Q: What does HSE give for Pd_Si in 4H-carborundum (4H polytype, charge -1, spin 3/2, on the hexagonal site of Si, about C3v symmetry, nucleus: Si with 4 C at 1.87 to 1.89 Å, 6.18 Å from the atom with the most spin, mean of 3 alike) (remark: the isotropic part lacks core polarization)?
A: The isotropic ²⁹Si hyperfine coupling a is -2.22 MHz and the axial ²⁹Si hyperfine coupling b (A∥ = a + 2b) is -0.19 MHz.